Computed values

formula, symmetry, system, method, remark, result
hexagonal beryllium monoxide, "P6_3mc, #186", "hexagonal wurtzite, shear plane (0001), shear direction [2-1-10], cell otherwise free to deform", DFT-r2SCAN, -, "lowest vibrational frequency of a small supercell strained 28% in shear (rigid translations removed, imaginary shown as negative) 3.40 THz"
(2×1)-reconstructed Ge(100) surface with each dimer atom capped by a single Br, -, "etch step (*Ge)2(*GeBr)GeBr + Br2(g) → (*Ge)(*GeBr)GeBr2 + *GeBr (Br2 breaking the Ge-Ge back bond), simulation box with 1.28 nm² in-plane area", r2SCAN+rVV10, -, "Δμ per cell along the outward normal (final minus initial surface, any gaseous product removed) -0.01 e Å"
a-InZnO (In:Zn = 2:1), -, "O atom (bonded to 4 In; 2.43 Å from the defect) at interstitial H (charge -1; as a hydroxyl; nearest metals Zn at 2.5 Å, In at 2.6 Å, In at 2.6 Å, Zn at 2.7 Å and In at 2.9 Å)", DFT-r2SCAN, "such values missed their lab check; a learned potential made the glass; it may ionize in a larger cell; metals trap two of the electrons, and in HSE06 such forms are almost never as stable as charge +1; includes a lasting rearrangement of the glass; the sign means little, as η is near 1", ¹⁷O quadrupole coupling C_Q (eQV_zz/h) -1.74 MHz; η_Q 0.93
aqueous oxidation of the Si-H bond of Si-H on the dimer of a nine-atom cage cut from Si(100) and capped with H (a cluster model of silicon) by peracetic acid with HF, -, "3 additional explicit water molecules, 1 M preassociated etchant, single-step oxidation", PBE0-D3(BJ)/SMD//B3LYP-D4, this method missed its lab check; the change with temperature is unreliable; another saddle is lower in this method, common logarithm of the transition-state theory (TST) rate per bond per second with 1 molar pre-associated etchant at 80 °C -5.3
"clean (010) face of orthorhombic NiSi (Pnma, shortest axis b)", -, "F atom (bonded to S, and to Ni of the surface) of intact adsorbed SF4, coverage 0.89 × 10¹⁴ cm⁻²", r2SCAN+rVV10, "the thin slab distorts; the surface is metastable, as it has a lower form; at best metastable, as a reacted form is lower", F–S bond length 1.87 angstrom; F–Ni bond length to the surface 2.05 angstrom; height relative to the topmost heavy atom of the surface before adsorption 1.7 angstrom
m-phase (P21/c) Hf0.5Zr0.5O2(001) capacitor with Ir(110) top and bottom electrodes shorted together, -, "8 cation planes thick, ordered alloy, clamped to the polar phase's lattice, twofold axis a along the polar phase's long axis, fcc Ir strained to fit the film, abrupt single-domain model", PBEsol with a finer k-mesh on r2SCAN+rVV10 geometries, not checked against measurements, ΔE vs. the same capacitor with a polar film -32 meV per formula unit
(101)-oriented alpha-cristobalite SiO2 with a silanol number of 4.9 OH/nm2 (all single silanols), -, "reaction O-H* + Nb(OEt)5 → O-Nb(OEt)4* + EtOH (first ligand exchange), simulation box cross-sectional area: 1.63 nm2", HSE06-D3(BJ)//r2SCAN+rVV10 with a ωB97M-V cluster correction, r2SCAN+rVV10 missed its lab check on barriers, "activation energy from the adsorbed state 0.08 eV; E(TS) − E(separated reactants) -1.53 eV; reverse barrier from the adsorbed products 0.52 eV; overall barrier for reaction and desorption, taken as the largest uphill energy difference from any earlier to any later state 0.98 eV"
cubic tungsten mononitride, "Pm-3m, #221", "S trapped at a vacancy of W, S at W vacancy, 3 W and 3 N neighbours, host N displaced off lattice sites, vacancy formation included, S2 gas and elemental W references", RPBE on rescaled r2SCAN geometries, not checked against measurements, E_sol (no ZPE) 2.94 eV; solution energy E_sol with r²SCAN ZPE 2.99 eV
"an As dangling bond (backed by one As, one Ga and one In) near the interface of Al2O3 on As-terminated In0.5Ga0.5As(001)", -, "1.4 Å into the In0.5Ga0.5As from interface 2, the lower As-terminated (001) face of In0.5Ga0.5As against Al2O3, total charge 0, reaction: As-H → H in one of that atom's back bonds", DFT-HSE06, one path at one site in one model; the bonds that change differ from those named; not checked against measurements, "E_a,rev 1.49 eV"
gaseous V(tBu)Cl3, -, name: (tert-butyl)trichlorovanadium, ωB97X-D3(BJ), -, minimum Hirshfeld atomic spin population ρ_s(Cl) 0.02; maximum Hirshfeld net spin (α − β) at any one chlorine centre 0.03
ZrC, Fm-3m, "in shear on (110) along [1-10], other stresses relaxed", DFT-r2SCAN, past the first instability in r2SCAN, true (Cauchy) shear stress when sheared by 35% 28.0 GPa
amorphous InGaZnO_x (In/Ga/Zn molar ratio 1/1/2), -, "O atom (neighbours Ga at 1.77 Å (which has 4 O), Zn at 1.92 Å (3 O), Zn at 2.01 Å (3 O); 2.58 Å from the defect) at interstitial H (charge -1; as H on metal; nearest metals Zn at 1.7 Å, Zn at 1.8 Å, Zn at 2.8 Å, Zn at 3.0 Å and In at 3.0 Å)", LAK on r2SCAN geometries, such values missed their lab check; a learned potential made the glass; usually not the lowest form at this charge, ¹⁷O quadrupole coupling C_Q (eQV_zz/h) -4.43 MHz; η_Q 0.68
a-InGaO (In:Ga = 1:1), -, "In atom (bonded to 5 O; 3.38 Å from the defect) at an O vacancy with one H 2.1 Å away (charge -1; as H on metal; the missing O was bonded to 2 In and 1 Ga; the metals nearest to the vacant site are Ga at 1.6 Å, In at 2.0 Å, In at 2.2 Å, In at 3.7 Å and Ga at 3.7 Å)", LAK on r2SCAN geometries, "such values missed their lab check, which had only other elements; a learned potential made the glass; it may ionize in a larger cell; metals trap two of the electrons, and in HSE06 such forms are almost never as stable as charge +1", ¹¹⁵In quadrupolar coupling constant C_Q 173 MHz
"dissociation of adsorbed SiH2I2 into adsorbed SiHI2 and H on O-covered, Si-terminated tetragonal WSi2(112) (12.9 O nm⁻²)", -, slab area 1.24 × 10⁻¹⁴ cm² per cell, rev-vdW-DF2, this method missed its lab check on clean surfaces' barriers; the surface itself rearranges; it may split as it lands; may include a further rebuilding of the surface, "E_TS − E_IS, with the adsorbed reactant as initial state 1.28 eV"
baddeleyite (zirconium(IV) oxide), -, "(Mg_Zr–Ta_Zr) defect complex, charge -2, spin 1/2, about C1 symmetry, nucleus: O with 1 Zr at 1.98 Å, 1 Ta at 2.00 Å and 1 Mg at 2.16 Å, 2.0 Å from the atom with the most spin", r2SCAN on HSE06 geometries, in a test radical the isotropic part was over 25% off the all-electron value, ¹⁷O A_iso 2.58 MHz; anisotropic part b of the ¹⁷O hyperfine interaction (A∥ = a_iso + 2b) -1.90 MHz
rutile-type TiO2 with 1 Sr and 2 Ta substituted on the Ti sublattice per 16-formula-unit cell, -, "lowest-energy config. found, stress = 0, SG P1, ideal rutile axes, a ≤ b", DFT (LDA), the same calculation in PBEsol on the r2SCAN+rVV10 structure missed its lab check; the rutile cell can't hold a distortion that may lower it, "ε_∞,aa 6.85; electronic dielectric constant ε_∞ along b 6.85; electronic (ion-clamped) permittivity along c 7.86"